1. TiNbSi₄ in C2/m, (001) face, 14.3 Å slab: HSE06 density of states within about 0.2 eV of the Fermi energy 0.364 states/eV per atom
2. AuAgCu₂ in Pmmm, (110) face, 8.8 Å slab: r²SCAN (remark: doubtful) density of states within about 0.2 eV of the Fermi energy 0.385 states/eV per atom
3. Hf₂TiSe₄Te₂ in C2/m, two-dimensional crystal, 2-layer: MS0 density of states within about 0.2 eV of the Fermi energy 0.224 states/eV per atom
4. Pd₂InGa in P4/mmm, (110) face, 6.5 Å slab: PBEsol (remark: doubtful) density of states within about 0.2 eV of the Fermi energy 0.615 states/eV per atom
5. LaIrO4 in P21/c, (001) surface, 7.4 Å film: PBEsol density of states within about 0.2 eV of the Fermi energy 0.564 states/eV per atom
6. MgY₂ in P4/mmm, (110) face, 7.8 Å slab: PBEsol density of states within about 0.2 eV of the Fermi energy 1.692 states/eV per atom
7. Al₂AsSb in Amm2, (110) face, 7.7 Å slab: r²SCAN density of states within about 0.2 eV of the Fermi energy 0.126 states/eV per atom
8. iron in P6/mmm: LDA density of states within about 0.2 eV of the Fermi energy 1.488 states/eV per atom, avg. Fermi velocity v_F 2.451 10⁵ m/s, spin polarization near the Fermi level 18.25 %, maximum spin magnetic moment on a single atom 0.723 Bohr magnetons [expt.: Fe (γ, Fm-3m): ordered moment = 0.7 μB (for Fe, neutron diffraction)]
9. TiNb7 in I4/mmm, (100) surface, 6.9 Å film: PBEsol density of states within about 0.2 eV of the Fermi energy 1.413 states/eV per atom
10. Fe₉PtPd₂ in P3̄m1, (0001) face, 6.4 Å slab: r²SCAN density of states within about 0.2 eV of the Fermi energy 1.076 states/eV per atom, maximum spin magnetic moment on a single atom 3.068 Bohr magnetons
11. Ag₅Cu in P3̄m1: HSE06 density of states within about 0.2 eV of the Fermi energy 0.237 states/eV per atom
12. ScPdGa, (001) surface slab, film thickness ~8 Å: PBEsol density of states within about 0.2 eV of the Fermi energy 0.768 states/eV per atom